{"formula": "oxygen vacancy near the interface of silicon (110) with SiO₂", "case": "2.6 Å into the amorphous SiO2 from interface 2, at a site bonded to 2 Si", "xc": "r²SCAN", "remark": "one site in one model; a metastable level in HSE06; the carrier is trapped on other atoms nearby; its rebonding leaves an atom further out short of a bond; the same calculation in HSE06 missed its lab check", "thermodynamic charge-state transition energy (+2/+1) from the top of the silicon valence band [eV]": 0.00}
{"formula": "H-decorated N vacancy close to the interface of Si₂N₂O on Si(001)", "case": "0.2 Å into the Si from interface 1", "xc": "r²SCAN", "remark": "one site in one model; one charge is only metastable; the passivant doesn't stay bonded at the defect; the defect moves or rebonds away from this site; includes a wider rearrangement of the stack; its depth differs with its charge; the same calculation in HSE06 missed its lab check", "thermodynamic charge-state transition energy (+2/0) from the top of the silicon valence band [eV]": -0.50}
{"formula": "P on Si's site with added H near the interface of HfO2/SiO2 on Si(001)", "case": "7.2 Å into the Si from interface 1, the upper (001) face of Si against SiO2", "xc": "HSE06", "remark": "one site in one model; a metastable level; the passivant doesn't stay bonded at the defect; this method missed its lab check", "thermodynamic charge-state transition energy (+2/+1) from the top of the silicon valence band [eV]": 0.42, "thermodynamic charge-state transition energy (+1/0) from the top of the silicon valence band [eV]": 0.18}
{"formula": "interstitial Si near the interface of Si4O5N2 on Si(001)", "case": "0.3 Å into the amorphous Si4O5N2 from interface 1, bonded to 1 N + 3 Si at charge +2, bonded to 1 O + 2 Si at charge -2", "xc": "HSE06", "remark": "one site in one model; one charge is only metastable; includes a wider rearrangement of the stack; the defect moves or rebonds away from this site; this method missed its lab check", "thermodynamic charge-state transition energy (0/-2) from the top of the silicon valence band [eV]": 2.11, "trap depth below the Si conduction band, 0/-2 transition [eV]": -0.99, "(0/-2) charge transition level above the a-Si₄O₅N₂ VBM [eV]": 4.59, "CTL (0/-2) depth below the a-Si₄O₅N₂ CBM [eV]": 1.41}
{"formula": "B_Si close to the HfO₂–Si(001) interface", "case": "0.0 Å into the amorphous HfO2 from interface 1, the upper (001) face of Si against HfO2", "xc": "HISS", "remark": "one site in one model; a metastable level in HSE06; the same calculation in HSE06 missed its lab check", "thermodynamic charge-state transition energy (0/-1) from the top of the silicon valence band [eV]": 0.69}
{"formula": "interstitial H near the interfaces of the ZrO₂/SiO₂/Si(001) structure", "case": "0.7 Å into the amorphous SiO2 from interface 2, the first interface of SiO2 with ZrO2, bonded to 1 O at charge +1, bonded to 2 Zr at charge -1", "xc": "TASK", "remark": "one site in one model; its depth differs with its charge; the same calculation in HSE06 missed its lab check", "thermodynamic charge-state transition energy (+1/-1) from the top of the silicon valence band [eV]": 0.16}
{"formula": "nitrogen vacancy near the interface of silicon (001) with Si₃N₄", "case": "2.1 Å into the amorphous Si3N4 from interface 1", "xc": "r²SCAN", "remark": "one site in one model; a lower state of another sort isn't counted; the same calculation in HSE06 missed its lab check", "thermodynamic charge-state transition energy (+1/0) from the top of the silicon valence band [eV]": 0.31}